Na3TeH (Pm-3m), neutral H vacancy, 40-atom cell by GGA-PBEsol => net spin magnetisation per cell 1 μB, max. atomic spin moment m_s 0.018 μB
Dion–Jacobson CsBiNb2O7, neutral vacancy on the niobium sublattice, 44 atoms per supercell by vdW-DF-cx => net spin magnetisation per cell 3 μB, max. atomic spin moment m_s 0.967 μB
orthorhombic BeSiN2 (Pna21), neutral Be-on-Si antisite, 32-atom cell by LDA (remark: doubtful) => net spin magnetisation per cell 0.283 μB
magnesium zinc telluride MgZn5Te6 (No. 156), antimony-for-tellurium substitution (site 5 of 6), 1 in every 18 substituted by rSCAN (remark: doubtful) => net spin magnetisation per cell 0.333 μB, max. atomic spin moment m_s 0.054 μB
Hf4ZrS5Se5 (No. 156), iodine-for-selenium substitution (site 4 of 5), 1 in every 15 substituted by GGA-PBEsol (remark: doubtful) => net spin magnetisation per cell 0.000 μB, max. atomic spin moment m_s 0.000 μB
ordered WS1.5Te0.5, bismuth-for-tungsten substitution (next to 5 S and 1 Te) in a sheet, 1 in every 12 substituted by LDA (remark: doubtful) => net spin magnetisation per cell 0.380 μB, max. atomic spin moment m_s 0.068 μB
cesium silver sulfide CsAgS3 (No. 15), antimony-for-sulfur substitution (6-fold site), 1 in every 24 substituted by r²SCAN => net spin magnetisation per cell 1 μB, max. atomic spin moment m_s 0.233 μB
strontium thallium indium iodide Sr2TlInI6 (No. 146), neutral interstitial iodine, 30 atoms per supercell by LDA => net spin magnetisation per cell 0.989 μB, max. atomic spin moment m_s 0.304 μB
In6AlAs2Sb5 (No. 8), neutral vacancy on the indium sublattice (site 4 of 6), 42 atoms per supercell by vdW-DF2 (remark: doubtful) => net spin magnetisation per cell 0.466 μB, max. atomic spin moment m_s 0.079 μB
BaMnWO6 (P312), neutral Ba interstitial, 27-atom cell by r²SCAN => net spin magnetisation per cell 11 μB, max. atomic spin moment m_s 4.241 μB
GeO (germanium monoxide) (No. 29), bromine-for-oxygen substitution, 1 in every 16 substituted by LDA (remark: doubtful: the moment doesn't fit the electron count, so bands are partly filled on this k-mesh) => net spin magnetisation per cell 0.889 μB, max. atomic spin moment m_s 0.353 μB
barium lanthanum tantalum oxide Ba2LaTaO6 (No. 148), tellurium-for-tantalum substitution, 1 in every 4 substituted by GGA-PBEsol (remark: doubtful) => net spin magnetisation per cell 0.407 μB, max. atomic spin moment m_s 0.070 μB
monoclinic zirconium dioxide (No. 14), rhodium-for-zirconium substitution, 1 in every 8 substituted by TM => net spin magnetisation per cell 1 μB, max. atomic spin moment m_s 0.598 μB
GeSiN2O (No. 25), sulfur-for-nitrogen substitution (next to 1 Ge and 2 Si), 1 in every 16 substituted by r²SCAN+D3(BJ)-ATM => net spin magnetisation per cell 1 μB, max. atomic spin moment m_s 0.152 μB
cesium sodium indium hydride Cs2NaInH6 (No. 225), strontium-for-cesium substitution, 1 in every 8 substituted by HSE (remark: doubtful) => net spin magnetisation per cell 0.250 μB, max. atomic spin moment m_s 0.019 μB
rubidium yttrium indium iodide RbYIn2I6 (No. 146), neutral vacancy on the indium sublattice (site 2 of 2), 30 atoms per supercell by GGA-PBEsol (remark: doubtful: the moment doesn't fit the electron count, so bands are partly filled on this k-mesh) => net spin magnetisation per cell 0.778 μB, max. atomic spin moment m_s 0.215 μB
titanium iridium cobalt germanide TiIrCoGe (No. 119), neutral antisite titanium on the germanium sublattice, 32 atoms per supercell by PBEsol+SOC (remark: doubtful: the moment doesn't fit the electron count, so bands are partly filled on this k-mesh) => net spin magnetisation per cell 0.862 μB, max. atomic spin moment m_s 0.221 μB, largest orbital moment magnitude on any atom 0.009 μB
Pb3O4 (lead(II,IV) oxide) (No. 135), niobium-for-lead substitution (6-fold site), 1 in every 12 substituted by LDA (remark: doubtful) => net spin magnetisation per cell 0.398 μB, max. atomic spin moment m_s 0.090 μB
La2NiGeO6 (No. 12), neutral vacancy on the lanthanum sublattice, 30 atoms per supercell by r²SCAN (remark: not the ground state) => net spin magnetisation per cell 3 μB, max. atomic spin moment m_s 1.010 μB
Ge2ZrF8 (C2/m), O substituting for F (site 3 of 3), 1 in 32 by r²SCAN => net spin magnetisation per cell 1 μB, max. atomic spin moment m_s 0.203 μB
MgLa3AlS7 (P63), Sb substituting for S (site 3 of 3), 1 in 14 by LDA (remark: doubtful: the moment doesn't fit the electron count, so bands are partly filled on this k-mesh) => net spin magnetisation per cell 0.500 μB, max. atomic spin moment m_s 0.297 μB
zinc-blende CdS (F-43m), C substituting for S, 1 in 16 by OFR2 => net spin magnetisation per cell 1.999 μB, max. atomic spin moment m_s 0.674 μB
Ga3NP2 (I-4m2), neutral Ga interstitial, 30-atom cell by mTASK => net spin magnetisation per cell 1 μB, max. atomic spin moment m_s 0.140 μB
K2TlAsCl6 (No. 146), neutral interstitial thallium, 30 atoms per supercell by r²SCAN => net spin magnetisation per cell 1 μB, max. atomic spin moment m_s 0.408 μB